| Formula | Symmetry | Case | Functional | Result | experimental value |
|---|---|---|---|---|---|
| LiV3Rh4Sb3Te | P-43m | - | r2SCAN meta-GGA | E_f -0.49 eV atom⁻¹ | - |
| NiGa | P2_13 | (110) surface plane, no spin | r2SCAN meta-GGA | workfunction 4.78 eV | - |
| Y2PaRh2 | C2/c | - | r2SCAN meta-GGA | calculated density 8.52 g cm⁻³; ΔE vs. competing phases 15 meV atom⁻¹; cohesion energy 5.85 eV atom⁻¹; N(E_F) 0.81 per eV per atom | - |
| GeTeS4 | Pbca | - | r²SCAN+rVV10 | net spin moment 0.00 μ_B/atom | - |
| Y8C12N2(N2)7(CN2)12 | P3 | - | r²SCAN+rVV10 | calculated electronic band gap 0.00 eV | - |
| LaRhB | C2/m | - | r2SCAN meta-GGA | calculated density 8.16 g cm⁻³; cohesion energy 5.61 eV atom⁻¹; N(E_F) 0.622 per eV per atom | - |
| Li4SbN3 | Ibca | - | r2SCAN meta-GGA | volume 10.7 Å^3/atom | - |
| Cu9Ge | P1 | - | r2SCAN meta-GGA | E_f 0.01 eV atom⁻¹ | - |
| La2NiSnS6 | Pmc2_1 | - | r²SCAN+rVV10 | net spin moment 0.00 μ_B/atom | - |
| Ti5Mn4SnH4 | Cmmm | - | r2SCAN meta-GGA | E_f -0.32 eV atom⁻¹ | - |
| VN | R-3m | - | DFT (PBEsol) | bulk modulus B_0 360 GPa | VN (B1, Fm-3m): bulk modulus = 268 GPa (film on MgO substrate, may not reflect bulk value) |
| ZnGe2P2 | P1 | - | r²SCAN+rVV10 | E_f -0.19 eV atom⁻¹ | - |